InAlBi2 in R-3m, on the lattice of InAlSb2 by PBE -> ⟨dNN⟩ 2.933 angstrom, average nearest-neighbor distance at the 6-coordinate Bi site 2.987 angstrom
Rb3CuO2 in P21/c, shear strain of +2.25% between the [100] and [010] directions by PBEsol -> me* 0.72 m_0
Cs4SrNi3F12 in R-3m by r2SCAN -> largest single-site spin moment (m_max) 1.760 μ_B
SrCaGe in Pnma by HSE06@PBE -> computed band gap Eg 0.87 eV